DFT results

| Compound | Case | Functional | Remark | Polar displacement ratio u_mid/u_bulk (mid-film component along u_bulk) [%] | in-plane polar displacement of cations relative to anions at the film centre (magnitude) [angstrom] | u_cation − u_anion at the slab center, projected on the normal pointing to the positive face [angstrom] |
|---|---|---|---|---|---|---|
| unsupported 10-cation-layer (111) slab cleaved from ferroelectric o-HfO2 (Pca21) | polar axis along c, 4 H2O adsorbed on each surface and 1 H⁺ transferred from the positive to the negative surface per 45 Å² cell | r2SCAN+rVV10 | not checked against measurements | 103 | 0.234 | 0.180 |